Simulation summary

zinc-blende BAs, hydrogen at an interstitial site ($\mathrm{H_{i}}$); r2SCAN; unpaired electron count at charge +1: 0.0; unpaired electron count at charge 0: 1; unpaired electron count at charge -1: 0.0; m$_{loc}$(H), q = 0, PAW-sphere projection: 0.01 μ_B
monoclinic WO$_{3}$ (P2$_{1}$/c), fluorine at an interstitial site ($\mathrm{F_{i}}$); r2SCAN (remark: the spin is unsure; a lower state may be missing; the guest may have taken a host atom's site); unpaired electron count at charge +3: 0.0
Cu2O (Pn-3m), Mn on Cu's site; r2SCAN; unpaired electron count at charge +1: 5; unpaired electron count at charge 0: 4; m$_{loc}$(Mn), q = +1, PAW-sphere projection: 4.18 μ_B; m$_{loc}$(Mn), q = 0, PAW-sphere projection: 3.99 μ_B
Si2ON2 (Cmc21), Mg on Si's site; r2SCAN (remark: the spin is unsure); unpaired electron count at charge +4: 0.0; unpaired electron count at charge +2: 0.0; unpaired electron count at charge 0: 2; unpaired electron count at charge -1: 1; unpaired electron count at charge -2: 0.0